formula, symmetry, case, functional, remark, result
Mg3Zn5Se4Te4, Pm, "neutral Te vacancy (site 1 of 4), 32-atom cell", HSE06 hybrid DFT, -, computed largest gap near EF 1.850 eV; computed energy gap between occupied and unoccupied states 1.850 eV
CaPbO3, Pnma, "(001) surface, 11.3 Å film", DFT (PBEsol), -, electron affinity (EA) 5.3 eV
TiNi9Sb2, P4/mmm, "neutral nickel-site vacancy (V_{Ni}) (site 4 of 4), supercell size: 48 atoms, reference: pure elements", r2SCAN meta-GGA, -, formation energy 1.2 eV
LiFePb2O6, -, "(010) thin film, roughly 8 angstroms thick, using the ordered phase's crystallographic axes", DFT (PBEsol), not the ground state, work function Φ 5.0 eV
ordered In0.5Al1.5BP3, P1, "neutral boron-site vacancy (V_{B}) (site 2 of 2), supercell size: 24 atoms, reference: pure elements", DFT (PBEsol), -, formation energy 0.6 eV
ScCo6Ge6, P6/mmm, "(10-11) slab, 11.3 Å thick layer", r2SCAN meta-GGA, -, computed energy band gap 0.0 eV
ZrGaAl2, I4/mmm, "neutral aluminum-site vacancy (V_{Al}), supercell size: 36 atoms, reference: pure elements", PET-OMAD-S (machine-learned potential), -, formation energy 2.2 eV
YZr2Ga, Cmcm, "(010) slab, 10.3 Å thick layer", HISS, -, density of states N(E) averaged over approximately EF ± 0.2 eV 0.773 states/eV per atom
Zr2AuC, P63/mmc, "neutral zirconium-site vacancy (V_{Zr}), supercell size: 32 atoms, reference: pure elements", r2SCAN+SOC, doubtful: it includes the strain energy of another functional's geometry, formation energy 4.5 eV
Y2RuFe3, P63/mmc, "hafnium substitutional on yttrium (Hf_{Y}), substituted fraction x = 1/12", PBEsol+DMFT, -, largest long-lived d-shell local moment in the paramagnetic state 1.328 μB; largest instantaneous d-shell magnetic moment 2.173 μB
Mg3Cd3S4Te2, P3m1, "antimony substitutional on tellurium (Sb_{Te}) (next to 3 Cd and 1 Mg), substituted fraction x = 1/8", TASK, "doubtful: the moment doesn't fit the electron count, so bands are partly filled on this k-mesh", net μ_spin per cell 0.776 μB; largest atomic spin magnetic moment 0.207 μB
TaNi4Ga, C2/m, "(100) slab, 8.5 Å thick layer", HSE06 hybrid DFT, -, density of states N(E) averaged over approximately EF ± 0.2 eV 0.377 states/eV per atom
ordered Ge0.6875Si0.3125, Cm, "phosphorus substitutional on germanium (P_{Ge}) (site 8 of 11), substituted fraction x = 1/33", DFT (PBEsol), doubtful, substitutional energy 0.4 eV
PdSe2, Pa-3, "yttrium substitutional on palladium (Y_{Pd}), substituted fraction x = 1/8", MS0, -, substitutional energy -2.9 eV
Cr2MoVN4, P-6m2, -, DFT (PBEsol), -, c33 850.5 GPa; c44 270.5 GPa; νH 0.216; longitudinal wave speed cL in a polycrystal 9.791 km s⁻¹; shear sound speed (polycrystalline) 5.891 km s⁻¹; elastic Debye temperature θD 949.6 K
K3ScTa2O9, P-3m1, -, r2SCAN meta-GGA, -, length of lattice vector a 5.732 angstrom; c lattice constant 7.034 angstrom
ordered Mg0.25Cd0.25Zn0.5O, P-42m, "neutral cadmium-site vacancy (V_{Cd}), 32-atom simulation cell", DFT (PBEsol), -, net μ_spin per cell 1.998 μB; largest atomic spin magnetic moment 0.280 μB
In2Ga2Al3N7, R3m, "neutral aluminum-site vacancy (V_{Al}) (site 1 of 3), 42-atom simulation cell", r2SCAN meta-GGA, -, net μ_spin per cell 3 μB; largest atomic spin magnetic moment 0.607 μB
CaSc4Zn5, P4/mmm, "(101) slab, 13.2 Å thick layer", r2SCAN meta-GGA, -, density of states N(E) averaged over approximately EF ± 0.2 eV 0.848 states/eV per atom
ordered Sn0.25Si0.25Ge0.5, Pm, "neutral germanium-site vacancy (V_{Ge}) (next to 2 Si and 2 Sn), supercell size: 32 atoms, reference: pure elements", DFT-LDA, doubtful: it includes the strain energy of another functional's geometry, formation energy 2.4 eV
HfSnTe4, P3m1, "Bi substituting for Te (site 3 of 4), 1 in 16", r2SCAN meta-GGA, -, density of states N(E) averaged over approximately EF ± 0.4 eV 0.354 states/eV per atom
TiRh5As, P4/mmm, "Pd substituting for Rh (11-fold site), 1 in 20", HSE06 hybrid DFT, "doubtful: the average over energy may be far from the value at the Fermi level itself, and can even change the other way", density of states N(E) averaged over approximately EF ± 0.4 eV 0.503 states/eV per atom
Mo2PtAl9, R3, "neutral molybdenum-site vacancy (V_{Mo}) (next to 12 Al), supercell size: 48 atoms, reference: pure elements", HSE06 hybrid DFT, doubtful: it includes the strain energy of another functional's geometry, formation energy 3.7 eV
InAl2Sb3, Cc, "(010) surface, 6.7 Å film", r2SCAN+D3(BJ), -, electron affinity (EA) 4.6 eV
ordered Sn0.6Ge0.4, Cm, "silicon substitutional on germanium (Si_{Ge}) (next to 4 Ge and 4 Sn), doped with 8.33% silicon", DFT-LDA, -, density of states N(E) averaged over approximately EF ± 0.4 eV 0.416 states/eV per atom
Sc3PtC, Imma, "neutral platinum-site vacancy (V_{Pt}), 30-atom simulation cell", r2SCAN meta-GGA, -, average outward relaxation of the first-neighbor shell around the defect 0.092 angstrom; maximum host-atom displacement Δr_max 0.147 angstrom
ordered Ga0.375Al0.625As0.75Sb0.25, Cm, "silicon substitutional on antimony (Si_{Sb}) (next to 3 Al and 1 Ga), substituted fraction x = 1/6", r2SCAN meta-GGA, -, substitutional energy 0.8 eV
BaLaCuO4, I4mm, -, r2SCAN meta-GGA, -, density of states N(E) averaged over approximately EF ± 0.4 eV 0.262 states/eV per atom
AuAl, Pnma, "(010) slab, 8.8 Å thick layer", r2SCAN meta-GGA, -, work function Φ 4.3 eV
ordered In0.125Ga0.625Al0.25N, P3m1, "neutral interstitial copper (Cu_{i}), 48-atom simulation cell", r2SCAN+D4, "doubtful: the moment doesn't fit the electron count, so bands are partly filled on this k-mesh", net μ_spin per cell 0.875 μB; largest atomic spin magnetic moment 0.076 μB
Mg3PdIn, -, "(001) film, about 9 Å thick (on the ordered crystal's own axes), with Tl for the outermost In", WC, -, work function Φ 4.0 eV
HfTiS4, C2/m, "sheet, 4 layers", r2SCAN+D3(BJ), -, cleaving energy 0.4 J m-2